First-principles data

amorphous In-Ga-O with In:Ga = 2:1, In atom (bonded to 5 O and 1 H; to 6 O without the defect; 2.28 Å from the defect) at an O vacancy holding one H (charge -1; as H on metal; the missing O was bonded to 2 In and 2 Ga; nearest metals In at 1.9 Å, Ga at 1.9 Å, Ga at 2.1 Å, In at 2.6 Å and Ga at 3.5 Å) / HSE06 on r²SCAN geometries (remark: such values missed their lab check, which had only other elements; a learned potential made the glass; metals trap two of the electrons, and in HSE06 such forms are almost never as stable as charge +1) / ¹¹⁵In nuclear quadrupole coupling constant (C_Q) -237 MHz
loss of one H atom from adsorbed (CH3)3CNH2 to the Ir(111) surface, leaving CH3C(CH2)(CH3)NH2* and H*, at a NH precoverage of 7.8 per nm², simulation cell of 1.03 nm² in the surface plane / harmonic transition-state theory on rev-vdW-DF2 (remark: this method missed its lab check on clean surfaces' barriers; the layer has a lower arrangement that the search missed; the barrier may be too high, as the path starts above the reactants' lowest state; the layer rearranges into a higher form than its reference, and a lower one may exist; may be too fast, as any rise to the separated fragments isn't counted) / decadic logarithm of the forward rate coefficient in s⁻¹ at 200 °C -3.9 / decadic logarithm of the forward rate coefficient in s⁻¹ at 300 °C -1.1 / decadic logarithm of the forward rate coefficient in s⁻¹ at 400 °C 0.9 / base-10 logarithm of the reaction probability per incident gas molecule at 300 °C, if not blocked by the layer -12.6
Si3N4 on the polar faces of GaN, N vacancy (charge -1; 6.0 Å into the GaN from the interface at the N face (000-1) of GaN; nearest its centre are Ga at 1.8 Å, Ga at 1.8 Å and Ga at 1.8 Å) in a stack / PBEsol on HSE06 geometries (remark: atoms' shifts narrowly missed their lab check; one small model of the interface) / defect-induced chemical shift of the nitrogen 1s binding energy (initial state, one atom, lower-valued of 2 environments at 3.3 Å from the defect centre) -0.68 eV / defect-induced N 1s XPS binding energy shift in the initial-state approximation, averaged over the 3 atoms forming the higher-valued of 2 sets located 3.3 Å from the center of the defect -0.51 eV
bulk solid MnCl2 (R-3m), etch reaction MnCl2(s) + NMe3(g) → MnCl2(NMe3)(g) / r²SCAN+rVV10 / energy change of the overall reaction per etched atom 1.08 eV
gaseous InMe2I, name: iododimethylindium / binary-encounter-Bethe (BEB) theory on Hartree-Fock orbitals with an ωB97M-V threshold (remark: this method missed its lab check) / maximum total electron ionization cross section σ_max 15.3 Å²
diamond cubic Si, S_Si–N_Si, charge 0, spin 1/2, about C3v symmetry, nucleus: Si with 4 Si at 2.35 to 2.41 Å, 5.92 Å from the atom with the most spin, mean of 6 alike / PBEsol on HSE06 geometries (remark: the cell is far too small for this state; sensitive to the k-mesh; rough, as it's sensitive to the k-mesh; the isotropic part lacks core polarization) / ²⁹Si isotropic hyperfine coupling constant -12.5 MHz / ²⁹Si anisotropic hyperfine parameter b (with A∥ = a + 2b) -0.44 MHz
elementary step SiHCl3* → SiCl3* + H* on the Si termination of tetragonal MoSi2(112) at 8.1 nm⁻² Cl precoverage, simulation cell of 1.24 nm² in the surface plane / r²SCAN+rVV10//rev-vdW-DF2 (remark: the same calculation in rev-vdW-DF2 missed its lab check on clean surfaces' barriers; the layer has a lower arrangement that the search missed; the surface itself rearranges; the layer rearranges into a higher form than its reference, and a lower one may exist; may include a further rebuilding of the surface; it binds differently on the clean surface) / change in transition-state energy from the clean surface, with both energies relative to the gas 1.88 eV
AlN(10-10) with full OH coverage of the surface Al sites and full H coverage of the surface N sites (one per site), reaction O-H* + Ti(NMe2)4 → O-Ti(NMe2)3* + HNMe2 (first ligand exchange), 0.93 nm² slab cell / rev-vdW-DF2//r²SCAN+rVV10 (remark: r2SCAN+rVV10 missed its lab check on barriers; a lower path may exist) / activation barrier from the adsorbed state 0.09 eV / saddle-point energy relative to the separated reactants -0.73 eV / energetic span δE, max(E_j − E_i) with state j after state i, desorption included 0.09 eV